{"formula": "near-interfacial Ge DB with three back bonds to Si in a stack of SiO₂ on strain-relaxed (001) Si₀.₇₅Ge₀.₂₅", "case": "0.5 Å into the Si0.75Ge0.25 from interface 2, total charge +1, reaction: Ge-H + H in a bond of the channel → bare Ge + H2", "xc": "DFT-r2SCAN", "remark": "one path at one site in one model; may include a change elsewhere in the stack; the same calculation in HSE06 missed its lab check", "activated-complex energy relative to an isolated uncharged dangling bond, H₂ in vacuum and a hole at the Si₀.₇₅Ge₀.₂₅ valence-band top [eV]": 1.12, "energy of the final state with respect to the bare neutral dangling bond, a free H₂ molecule and a hole at the Si₀.₇₅Ge₀.₂₅ valence band maximum [eV]": 0.57}